A neutral Pt interstitial in PtPd3Se8 (C2/m) (36-atom cell) was studied in r2SCAN+rVV10, where its largest atomic shift in the host crystal equals 2.474 angstrom. The (001) surface plane of Ti3SiC (No. 62) (d_slab = 17.6 Å) was studied in r2SCAN+D3(BJ)-ATM, where its density of electronic states g(E) within roughly 0.2 eV on either side of the Fermi level equals 0.698 states/eV per atom. Within HSE06, Sb substituting for S (next to 3 Cd and 1 Hg) in Cd5HgS2Se4 (P3) (16.7% Sb) is found to have a calculated maximum bandgap in the neighbourhood of the Fermi energy of 0.704 eV, a calculated occupied-unoccupied gap of 0.000 eV, a total spin magnetic moment of the cell of 1 μB and a maximum atom-resolved spin moment of 0.267 μB. Within AM05, the neutral point defect Mo_Ti (10-fold site) in Ti3WMo2B4 (No. 38) (cell size N_atoms = 30) is found to have a density of electronic states g(E) within roughly 0.4 eV on either side of the Fermi level of 0.336 states/eV per atom.